Relaxed structures from a DFT study of P substituting for Ni at the Σ3 (111)[1-10] symmetric tilt grain boundary in fluorite NiSi2

They can include metastable forms and reference structures, such as a clean host or a free molecule. Learned potentials proposed many of the starting structures, and made any amorphous part.

A periodic cell (Ni69PSi140), relaxed in r2SCAN with the first 14 atoms held:
210
Lattice="9.5214 -3.2983 0 7.6171 6.5966 0 0 0 32.7343" pbc="T T T"
Si 1.904 0 1.201
Si 5.713 0 1.201
Si 9.521 0 1.201
Si 3.809 3.298 1.201
Si 7.617 3.298 1.201
Si 11.426 3.298 1.201
Si 15.234 3.298 1.201
Si 1.904 0 31.534
Si 5.713 0 31.534
Si 9.521 0 31.534
Si 3.809 3.298 31.534
Si 7.617 3.298 31.534
Si 11.426 3.298 31.534
Si 15.234 3.298 31.534
Ni 3.807 -1.099 2.079
Ni 7.616 -1.098 2.078
Ni 11.425 -1.096 2.08
Ni 5.714 2.2 2.08
Ni 9.521 2.201 2.072
Ni 13.33 2.199 2.076
Ni 7.617 5.499 2.077
Si 3.808 1.1 2.648
Si 9.521 -2.197 2.654
Si 7.619 1.101 2.655
Si 11.424 1.104 2.653
Si 5.713 4.4 2.653
Si 9.52 4.398 2.654
Si 13.33 4.399 2.653
Si 3.805 -1.107 4.307
Si 7.613 -1.107 4.306
Si 11.424 -1.101 4.308
Si 5.717 2.191 4.308
Si 9.52 2.192 4.301
Si 13.331 2.19 4.305
Si 7.618 5.494 4.305
Ni 9.519 -2.2 5.105
Ni 3.808 1.094 5.099
Ni 7.624 1.092 5.109
Ni 11.422 1.101 5.108
Ni 5.718 4.391 5.104
Ni 9.517 4.387 5.106
Ni 13.326 4.388 5.104
Si 1.902 -0.008 5.817
Si 5.714 -0.008 5.817
Si 9.524 -0.005 5.837
Si 3.807 3.295 5.817
Si 7.616 3.289 5.835
Si 11.422 3.295 5.837
Si 15.233 3.292 5.826
Si 9.521 -2.207 7.408
Si 3.808 1.089 7.401
Si 7.626 1.085 7.412
Si 11.423 1.1 7.411
Si 5.715 4.387 7.407
Si 9.512 4.38 7.41
Si 13.327 4.386 7.408
Ni 1.901 -0.019 8.153
Ni 5.721 -0.011 8.153
Ni 9.535 -0.013 8.197
Ni 13.325 -0.003 8.152
Ni 7.609 3.277 8.194
Ni 11.421 3.301 8.197
Ni 15.234 3.288 8.177
Si 3.813 -1.087 8.946
Si 7.618 -1.107 8.939
Si 11.445 -1.125 8.945
Si 5.692 2.181 8.943
Si 13.328 2.187 8.939
Si 7.62 5.485 8.938
Si 9.522 2.188 8.958
Si 1.892 -0.024 10.499
Si 5.726 -0.019 10.499
Si 9.541 -0.014 10.536
Si 13.327 0 10.498
Si 7.605 3.267 10.534
Si 11.414 3.302 10.537
Si 15.233 3.284 10.516
Ni 7.638 -1.117 11.245
Ni 11.458 -1.136 11.249
Ni 5.675 2.167 11.245
Ni 13.32 2.205 11.244
Ni 7.601 5.465 11.243
Ni 3.81 -1.073 11.251
Ni 9.519 2.185 11.279
Si 9.532 -2.222 12.03
Si 7.604 1.089 12.043
Si 11.427 1.075 12.043
Si 5.697 4.377 12.031
Si 9.527 4.392 12.044
Si 13.331 4.398 12.032
Si 3.809 1.086 12.337
Si 3.808 -1.095 13.634
Si 11.437 -1.128 13.631
Si 5.689 2.174 13.63
Si 7.67 -1.124 13.668
Si 9.517 2.182 13.728
Si 13.305 2.236 13.667
Si 7.577 5.435 13.667
Ni 9.579 -2.246 14.277
Ni 11.431 1.033 14.288
Ni 7.565 1.1 14.287
Ni 5.652 4.344 14.277
Ni 9.557 4.414 14.288
Ni 13.323 4.45 14.279
Si 1.85 -0.059 15.232
Si 5.779 -0.041 15.239
Si 9.481 -0.019 15.167
Si 13.315 0.058 15.237
Si 7.629 3.317 15.168
Si 11.444 3.253 15.168
Si 15.233 3.282 15.162
P 3.808 1.085 15.948
Si 1.796 -0.081 17.624
Si 5.824 -0.08 17.625
Si 9.504 -0.013 17.58
Si 13.329 0.112 17.625
Si 7.628 3.296 17.581
Si 11.432 3.265 17.581
Si 15.234 3.281 17.568
Ni 3.808 1.083 18.236
Ni 9.52 -2.218 18.472
Ni 7.617 1.091 18.471
Ni 11.417 1.078 18.471
Ni 5.711 4.383 18.474
Ni 9.528 4.376 18.47
Ni 13.332 4.38 18.473
Si 3.811 -1.115 19.043
Si 11.424 -1.12 19.044
Si 5.71 2.183 19.044
Si 9.52 2.181 19.047
Si 7.636 -1.125 19.084
Si 13.325 2.202 19.085
Si 7.6 5.466 19.085
Si 3.81 1.086 20.574
Si 9.527 -2.219 20.707
Si 7.62 1.085 20.703
Si 11.428 1.088 20.703
Si 5.707 4.384 20.708
Si 9.521 4.383 20.702
Si 13.335 4.391 20.708
Ni 3.81 -1.082 21.454
Ni 7.625 -1.112 21.499
Ni 11.453 -1.129 21.455
Ni 5.686 2.17 21.455
Ni 9.523 2.185 21.489
Ni 13.327 2.19 21.5
Ni 7.616 5.478 21.499
Si 1.906 -0.016 22.22
Si 5.716 -0.012 22.22
Si 9.541 -0.018 22.208
Si 3.808 3.286 22.22
Si 7.605 3.272 22.207
Si 11.422 3.303 22.208
Si 15.236 3.285 22.232
Si 3.811 -1.095 23.779
Si 7.62 -1.11 23.804
Si 11.439 -1.118 23.779
Si 5.7 2.181 23.779
Si 9.523 2.188 23.797
Si 13.331 2.189 23.805
Si 7.618 5.486 23.804
Ni 9.535 -0.017 24.547
Ni 7.605 3.279 24.547
Ni 11.424 3.302 24.547
Ni 1.904 -0.012 24.564
Ni 5.715 -0.011 24.563
Ni 3.807 3.289 24.564
Ni 15.235 3.288 24.57
Si 9.524 -2.21 25.33
Si 3.808 1.089 25.329
Si 7.623 1.083 25.32
Si 11.426 1.098 25.321
Si 5.71 4.386 25.33
Si 9.512 4.384 25.32
Si 13.328 4.39 25.33
Si 1.901 -0.007 26.911
Si 5.71 -0.008 26.91
Si 9.522 -0.009 26.903
Si 3.806 3.291 26.911
Si 7.611 3.288 26.903
Si 11.422 3.295 26.903
Si 15.231 3.291 26.915
Ni 9.52 -2.204 27.633
Ni 3.806 1.092 27.632
Ni 7.619 1.09 27.623
Ni 11.423 1.097 27.624
Ni 5.711 4.389 27.633
Ni 9.515 4.389 27.623
Ni 13.326 4.391 27.633
Si 3.803 -1.108 28.427
Si 7.615 -1.106 28.429
Si 11.424 -1.103 28.428
Si 5.713 2.19 28.427
Si 9.518 2.192 28.428
Si 13.327 2.191 28.429
Si 7.615 5.491 28.429
Si 9.521 -2.197 30.083
Si 3.808 1.101 30.085
Si 7.618 1.1 30.079
Si 11.425 1.102 30.08
Si 5.712 4.398 30.084
Si 9.52 4.398 30.08
Si 13.329 4.399 30.083
Ni 3.807 -1.099 30.656
Ni 7.616 -1.098 30.658
Ni 11.425 -1.097 30.656
Ni 5.713 2.199 30.655
Ni 9.521 2.2 30.656
Ni 13.329 2.199 30.658
Ni 7.617 5.498 30.657
